First-principles data

RaPo$_3$ (1 0 0) (space group P4/mbm), 12.3 Å film
functional: PBEsol
calculated direct gap E$_g$,dir: 0.805 eV

TiPt2Al (space group P4/mmm), (110) surface, 6.0 Å film
functional: PBEsol
WF: 4.62 eV